r²SCAN+rVV10 run on hydroxylated bixbyite In2O3(111), with 3.4 bridging OH per nm², reaction O-H* + Zr(NMe2)4 → O-Zr(NMe2)3* + HNMe2 (first ligand exchange), 1.78 nm² cell (remark: not checked against measurements) finished: adsorption energy before reaction (negative if bound) = -2.28 eV, reaction energy from separated reactants to separated products = -1.95 eV, reaction energy to the adsorbed product state, referenced to the separated reactants, before desorption = -2.72 eV, desorption energy of the gaseous product = 0.77 eV
HSE06-D3(BJ)//r²SCAN+rVV10 run on LaF₃(0001), ligand transfer F* + TiCl4 → Cl* + TiFCl3, which hands Cl to a top La atom (originally bonded to 9 F; already with 2 Cl in place of as many F), 1.33 nm² surface cell (remark: not checked against measurements) finished: adsorption energy before reaction (negative if bound) = -1.41 eV
RPBE//r²SCAN+rVV10 run on (110) surface of germanium with every outermost atom terminated by a single hydrogen atom, etch step Cl2(g) → Cl (on a further Ge) + Cl (on the site's own Ge and its neighbour Ge), with the surface's Ge-Ge and Ge-Ge (the named bond) parted (the first reaction of Cl2 near the Ge-Ge chain bond of (*Ge)(*GeH)2GeCl), 1.36 nm² surface cell (remark: not checked against measurements) finished: reactant adsorption energy (negative if bound) = 0.09 eV, E(product) − E(separated reactants) = -0.14 eV
r²SCAN+rVV10 run on α-cristobalite SiO₂(101) surface with 4.9 single silanol groups/nm², reaction Ga-O-H* + ZrCl4 → Ga-O-ZrCl3* + HCl (next cycle's ligand exchange; following O-H* + GaMe3 → O-GaMe2* + CH4 and then O-GaMe2* + H2O → O-GaMe(OH)* + CH4 and then O-GaMe(OH)* + H2O → O-Ga(OH)2* + CH4; the grafted Ga is bonded to one O and one OH of the surface), 1.63 nm² supercell (remark: not checked against measurements; the starting surface has a lower form) finished: reactant adsorption energy (negative if bound) = -1.76 eV, reaction energy from separated reactants to separated products = -0.43 eV, E_rxn at the preferred site among those considered (non-interacting reactants to non-interacting products) = -0.64 eV, ΔE_rxn from separated reactants to products still adsorbed on the surface = -0.77 eV, desorption energy of the gas-phase product = 0.34 eV
RPBE//r²SCAN+rVV10 run on hydroxylated rutile-SnO₂(110) carrying 4.7 terminal OH nm⁻² and 4.7 bridging OH nm⁻², reaction O-H* + In(acac)3 → O-In(acac)2* + Hacac (first ligand exchange), 1.29 nm² surface cell (remark: not checked against measurements; sensitive to the slab's thickness) finished: adsorption energy before reaction (negative if bound) = 1.25 eV, reaction energy from separated reactants to separated products = 0.91 eV, energy change from the separated reactants to the separated products, at the energetically preferred site found = 0.66 eV, reaction energy to the adsorbed product state, referenced to the separated reactants, before desorption = 1.31 eV, desorption energy of the gaseous product = -0.40 eV
ωB97M-V//r²SCAN+rVV10 run on α-AlF₃(011̄2), six-coordinated site, ligand transfer F* + SiHCl(CH3)2 → H* + SiFCl(CH3)2, which hands H to a top Al atom (originally bonded to 6 F), 1.92 nm² surface cell (remark: not checked against measurements) finished: adsorption energy before reaction (negative if bound) = -1.10 eV, reaction energy from the separated reactants to the separated products = 0.46 eV, reaction energy to the adsorbed products, referenced to the separated reactants, excluding desorption = -0.98 eV, product desorption energy = 1.45 eV
HSE06-D3(BJ)//r²SCAN+rVV10 run on hydroxylated monoclinic HfO₂(1̄11), with 2.3 terminal OH and 2.3 bridging OH per nm², reaction O-H* + SiBr4 → O-SiBr3* + HBr (first ligand exchange), 1.31 nm² supercell (remark: not checked against measurements) finished: reactant adsorption energy (negative if bound) = -2.05 eV, E_rxn at the preferred site among those considered (non-interacting reactants to non-interacting products) = -1.64 eV, ΔE_rxn from separated reactants to products still adsorbed on the surface = -1.13 eV
r²SCAN+rVV10 run on H-covered InN(000-1), reaction Mg(C5H5)2(g) + H* → MgC5H5* + C5H6(g) (exchange with a surface group; the molecule's C atom bonds to the surface group's H atom, and the rest of the molecule stays on the surface) at a surface N atom, H on three top atoms in four, 1.30 nm² cell (remark: not checked against measurements) finished: adsorption energy before reaction (negative if bound) = -1.11 eV, reaction energy from separated reactants to separated products = 0.20 eV, reaction energy to the adsorbed product state, referenced to the separated reactants, before desorption = 0.22 eV, desorption energy of the gaseous product = -0.02 eV
RPBE//r²SCAN+rVV10 run on AlN(101̄0) surface with one terminal Al-F bond per top-layer Al and one terminal N-H bond per top-layer N, etch step *Al + *NH2 + HBr(g) → *Al-Br + NH3(g) (HBr turning NH2 into NH3; once the site has reacted with 1 HBr), 0.93 nm² surface cell (remark: not checked against measurements; the reference surface relaxed to a lower form) finished: reactant adsorption energy (negative if bound) = 0.07 eV
RPBE//r²SCAN+rVV10 run on clean Ge(001)-2×1, reaction AsH3(g) → AsH2* + H* (dissociative adsorption; AsH2 goes to the Ge atom and H to the P atom) at the two atoms of one dimer (bare Ge and bare P), 2.56 nm² cell (remark: not checked against measurements; the adsorbed state is at another site) finished: adsorption energy before reaction (negative if bound) = -0.32 eV
r²SCAN+rVV10 run on OH- and H-capped Si₀.₅Ge₀.₅(100) (each dimer's Si bearing OH, its Ge bearing H, on alternate sides of the row), etch step (*GeH)(*Si)2Si(OH) + HCl(g) → (*GeH)(*Si)SiCl(OH) + *SiH (HCl breaking the Si-Si back bond), site Si initially bonded to O (1.66 Å), Si (2.35 Å), Si (2.37 Å) and Ge (2.47 Å), 1.22 nm² cell (remark: not checked against measurements; one random arrangement of the alloy) finished: adsorption energy before reaction (negative if bound) = -0.47 eV, E(product) − E(separated reactants) = -0.67 eV
r²SCAN+rVV10 run on (110) surface of silicon with every outermost atom terminated by a single hydrogen atom, etch step (*Si)(*SiH)2SiBr + HCl(g) → (*Si)(*SiH)SiBrCl + *SiH2 (HCl breaking the Si-Si chain bond), 1.25 nm² surface cell (remark: not checked against measurements) finished: reactant adsorption energy (negative if bound) = -0.20 eV, E(product) − E(separated reactants) = 1.05 eV